First-principles data

formula, symmetry, functional, result
barium bismuth oxide (Ba8Bi10O27), "R-3, No. 148", DFT (r2SCAN), Ba 5d partial density of states at the Fermi level per eV per Ba atom 0.003; Bi 6s partial density of states at the Fermi level per eV per Bi atom 0.072; Bi 6p partial density of states at the Fermi level per eV per Bi atom 0.020; O 2p partial density of states at the Fermi level per eV per O atom 0.063
ScTi5N4, C2/m, DFT (r2SCAN), Sc 3d partial density of states at the Fermi level per eV per Sc atom 0.18; Ti 3d partial density of states at the Fermi level per eV per Ti atom 0.69; N 2p partial density of states at the Fermi level per eV per N atom 0.055